First-principles data

Q: What does BEEF-vdW give for GaLaIn (P-62m)?
A: The atomic volume is 26.6 Å^3/atom.

Q: What does HSE06 give for the (100) GaNiZr4 surface (I422) (6.7 Å thick film)?
A: The D(E) averaged from about 0.2 eV below to about 0.2 eV above EF is 0.751 states/eV per atom.

Task: estimate the r2SCAN result for a neutral aluminum antisite on the gallium site (Al_Ga) (site 2 of 5) in ordered Ga0.875Al0.125Sb (Pmm2) (32-atom simulation cell).
Answer: average outward displacement of the defect's nearest neighbors 0.010 Å and greatest distance moved by any host atom 0.011 Å

Q: What does r2SCAN give for a neutral Ga vacancy in CuGaSn2O6 (R3) (40-atom cell) (remark: doubtful: a missing or small moment may come from starting with too little spin, or none)?
A: The D(E) averaged from about 0.4 eV below to about 0.4 eV above EF is 0.502 states/eV per atom.

Q: What does r2SCAN+SOC give for the (100) SnLaSe surface (P4/nmm) (16.7 Å thick film) (remark: doubtful)?
A: The D(E) averaged from about 0.2 eV below to about 0.2 eV above EF is 0.419 states/eV per atom.

Task: estimate the r2SCAN result for Sc2SiTe (R-3m).
Answer: enthalpy of formation -1.09 eV atom⁻¹

Task: estimate the GAM result for CrMo2S2Se4 (P3m1) (remark: doubtful: the moment doesn't fit the electron count, so bands are partly filled on this k-mesh).
Answer: net magnetic moment of the simulation cell (spin only) 8.126 μB and highest spin magnetic moment among all atomic sites 2.694 μB

Task: estimate the r2SCAN result for a palladium-for-gold substitution (Pd_Au) in Au3NiAs8 (R-3) (16.7% Pd doping).
Answer: length of lattice vector a 8.611 Å, unit-cell edge length c 10.56 Å, mean dopant-site bond length (CN = 6) 2.533 Å and relative variation of the volume per atom -1.300 %

Task: estimate the optPBE-vdW result for the (11-20) surface of La2PtAl (R3m) (11.3 Å film) (remark: doubtful: it includes the strain energy of another functional's geometry).
Answer: surface energy γ 1.09 J/m2

Task: estimate the v2-sregTM result for the (100) AuY2Si2 surface (P4/mbm) (10.2 Å thick film).
Answer: D(E) averaged from about 0.2 eV below to about 0.2 eV above EF 0.534 states/eV per atom

Task: estimate the HSE06 result for Al4Cu5Ni (Cm) (remark: doubtful: it includes the strain energy of another functional's geometry).
Answer: enthalpy of formation -0.22 eV atom⁻¹

Q: What does SOGGA give for the (100) surface of Ru3Rh (Imm2) (8.1 Å film) (remark: doubtful: it includes the strain energy of another functional's geometry)?
A: The surface energy γ is 3.86 J/m2.

Q: What does MACE-MPA-0 (machine-learned potential) give for AuCuIn4 (P4/mmm)?
A: The enthalpy of formation is -0.12 eV atom⁻¹.

Task: estimate the PBEsol result for Ti2VSi6 (C222).
Answer: lowest optical-branch frequency at the BZ center (negative for an imaginary mode) 130.0 cm⁻¹

Task: estimate the HSE06 result for a neutral technetium antisite on the chlorine site (Tc_Cl) in TcF2Cl2 (Cmmm) (30 atoms per supercell, pure elements as reference) (remark: doubtful: it includes the strain energy of another functional's geometry).
Answer: energy of formation 3.46 eV

Task: estimate the PBEsol result for the (111) cubic K2GeF6 surface (14.2 Å thick film).
Answer: calculated E_gap 6.31 eV

Q: What does MACE-MPA-0 (machine-learned potential) give for the (100) Ni5Pd2Pt2 surface (C2/m) (20.8 Å thick film)?
A: The surface energy γ is 2.01 J/m2.

Q: What does HSE12s give for the (11-20) surface of Fe2Co2Ni (R3m) (4.9 Å film)?
A: The D(E) averaged from about 0.2 eV below to about 0.2 eV above EF is 0.245 states/eV per atom, the spin polarization ratio near the Fermi energy is 34.32 % and the highest spin magnetic moment among all atomic sites is 3.509 μB.

Task: estimate the HSE06 result for a barium-for-potassium substitution (Ba_K) (9-fold site) in Ni2K3F7 (I4/mmm) (1 out of 6) (remark: not the ground state; doubtful: it includes the strain energy of another functional's geometry).
Answer: substitution energy -0.19 eV

Task: estimate the r2SCAN+SOC result for the (101) Ga4CuY5 surface (P4/mmm) (10.2 Å thick film) (remark: doubtful: it includes the strain energy of another functional's geometry).
Answer: surface energy γ 1.40 J/m2

Task: estimate the PBEsol result for a film with its surfaces parallel to the (0001) planes of NiPd3 (≈9-Å-thick layer).
Answer: net spin moment 0.45 μB per atom

Q: What does r2SCAN give for the (010) Zn2HgCdTe4 surface (Cm) (8.8 Å thick film)?
A: The surface energy γ is 0.20 J/m2.

Task: estimate the r2SCAN result for a gold-for-zinc substitution (Au_Zn) (site 1 of 2) in Zn2Ca2As3 (P-1) (1 out of 8).
Answer: length of lattice vector a 4.155 Å, b lattice parameter 8.079 Å, unit-cell edge length c 9.687 Å, mean dopant-site bond length (CN = 4) 2.669 Å and relative variation of the volume per atom 0.501 %

Task: estimate the HLE16 result for the (11-20) Zn2SrP2 surface (P-3m1) (8.1 Å thick film).
Answer: conduction band minimum below the vacuum level 2.75 eV